Simulation summary

Within DFT (PBEsol), ordered Mg<sub>0.5</sub>Cd<sub>0.5</sub>S (I-42d) is found to have an enthalpy of formation of -1.0 eV atom⁻¹.
LuAgK<sub>2</sub>Cl<sub>6</sub> (Fm-3m) was studied in HSE06 hybrid DFT, where its enthalpy of formation equals -1.9 eV atom⁻¹.